formula; symmetry; functional; calculated least direct gap by G0W0 with spin-orbit coupling [eV]; calculated excess of the least direct gap over the band gap by G0W0 with spin-orbit coupling [eV]
MgZn₂S₃; #36; G0W0 from r2SCAN (with r2SCAN's spin-orbit coupling added); 4.37; 0.00
MgCdSeS; #156; G0W0 from r2SCAN (with r2SCAN's spin-orbit coupling added); 2.83; 0.00
ilmenite cadmium metastannate; -; G0W0 from r2SCAN (with r2SCAN's spin-orbit coupling added); 3.23; 0.11
Be2SnGeP4; I-4; G0W0 from r2SCAN (with r2SCAN's spin-orbit coupling added); 1.97; 0.19
Sc₃Ga₅O₁₂; #230; G0W0 from r2SCAN (with r2SCAN's spin-orbit coupling added); 6.28; 0.00
Ruddlesden–Popper Ba₃Zr₂O₇; -; G0W0 from r2SCAN (with r2SCAN's spin-orbit coupling added); 5.40; 0.18
BaSrHfZrO₆; #216; G0W0 from r2SCAN (with r2SCAN's spin-orbit coupling added); 5.54; 0.00
BaWN₃; #14; G0W0 from r2SCAN (with r2SCAN's spin-orbit coupling added); 2.34; 0.05
γ-silicon nitride; -; G0W0 from r2SCAN; 5.51; 0.05
YTa₃O₉; #11; G0W0 from r2SCAN (with r2SCAN's spin-orbit coupling added); 5.36; 0.15
RbTlSiS₃; #12; G0W0 from r2SCAN (with r2SCAN's spin-orbit coupling added); 4.13; 0.22
HfSnO4; Cmmm; G0W0 from r2SCAN (with r2SCAN's spin-orbit coupling added); 4.69; 0.00